First-principles data

Calculations on C₂H₄ adsorbed on the Ir(211) surface with optB88-vdW//rev-vdW-DF2 (remark: the same calculation in rev-vdW-DF2 missed its lab check on binding energies) yield a Gibbs adsorption energy within the harmonic approximation at 200 °C and 10 Pa of -0.73 eV, a Gibbs adsorption energy within the harmonic approximation at 300 °C and 10 Pa of -0.49 eV and a Gibbs adsorption energy within the harmonic approximation at 400 °C and 10 Pa of -0.24 eV.
Calculations on cyclo[CH2CH2CH2CH2CH2CH2] adsorbed on Al-terminated γ-TiAl(110) with r2SCAN+rVV10//rev-vdW-DF2 (remark: the same calculation in rev-vdW-DF2 missed its lab check on binding energies; the slab's lower magnetic state isn't used) yield a Gibbs adsorption energy within the harmonic approximation at 200 °C and 10 Pa of 0.72 eV, a Gibbs adsorption energy within the harmonic approximation at 300 °C and 10 Pa of 0.93 eV and a Gibbs adsorption energy within the harmonic approximation at 400 °C and 10 Pa of 1.14 eV.
With optB88-vdW//rev-vdW-DF2, we obtain for SiI₃CH₃ adsorbed on C49 TiSi₂(021) with Si termination (a < c < b setting) (remark: the same calculation in rev-vdW-DF2 missed its lab check on binding energies) a Gibbs adsorption energy within the harmonic approximation at 200 °C and 10 Pa of 0.68 eV, a Gibbs adsorption energy within the harmonic approximation at 300 °C and 10 Pa of 0.95 eV and a Gibbs adsorption energy within the harmonic approximation at 400 °C and 10 Pa of 1.21 eV.
Calculations on CH₃CCH adsorbed on RhSi(011) (MnP type, b < a < c setting) with Si termination with rev-vdW-DF2 (remark: this method missed its lab check on binding energies) yield a Gibbs adsorption energy within the harmonic approximation at 200 °C and 10 Pa of -0.72 eV, a Gibbs adsorption energy within the harmonic approximation at 300 °C and 10 Pa of -0.45 eV and a Gibbs adsorption energy within the harmonic approximation at 400 °C and 10 Pa of -0.17 eV.